{"formula": "amorphous SiO2 surface bearing 4.1 OH groups per nm²", "case": "reaction O-H* + MoCl5 → O-MoCl4* + HCl at a full inhibitor layer of (dimethylamino)trimethylsilane (bound by SiMe3(NMe2) + H* → SiC3H9* + C2H7N; 2.8 per nm²), less one molecule per cell,, 1.45 nm² periodic slab model", "xc": "HSE06-D3(BJ)//r2SCAN+rVV10", "remark": "not checked against measurements; one patch of a glass that a learned potential made; the slab has a lower form", "energy of the transition state with respect to the separated reactants [eV]": 0.19, "activation energy from the adsorbed state [eV]": 1.00, "increase in TS energy caused by the inhibitor, relative to the uninhibited surface, each at its best site [eV]": 0.70, "reaction energy to the fully separated products, referenced to the separated reactants [eV]": 0.03}